Computed values

| crystal | symmetry | functional | theoretical E_gap [eV] | experiment |
|---|---|---|---|---|
| VCuLi2S4 | P-42m, #111 | r2SCAN meta-GGA | 1.44 | - |
| La2Ba3Ge2Se4 | P6_3/mmc, #194 | r2SCAN+rVV10 | 0.00 | - |
| Ga3Ag | Pm-3m, #221 | r2SCAN+rVV10 | 0.00 | - |
| Sc15Sb17S48 | P1, #1 | HSE06 hybrid DFT | 2.01 | - |
| CuGe2P3 | Imm2, #44 | HSE06 with spin-orbit coupling | 0.33 | CuGe2P3 (phase not stated): band gap = 0.9 eV (298 K) |
| CrFeRb4O8 | P2_1/m, #11 | r2SCANh | 3.17 | - |
| ScYH | P6_3/mmc, #194 | r2SCAN meta-GGA | 0.00 | - |
| Ta2PbO6 | P4/mmm, #123 | G0W0 with spin-orbit coupling | 3.72 | - |